DFT results

Y2Au2Ga3 (space group C2/m); r2SCAN meta-GGA; absorptive part of the interband relative permittivity at 0.5 eV 66; absorptive part of the interband relative permittivity at 0.75 eV 53; absorptive part of the interband relative permittivity at 1 eV 39; absorptive part of the interband relative permittivity at 1.25 eV 33; absorptive part of the interband relative permittivity at 1.5 eV 26; absorptive part of the interband relative permittivity at 2 eV 19
Rb$_2$PuTa$_2$O$_7$ (space group No. 139); r2SCAN+U; magnetization M 0.45 μ_B/atom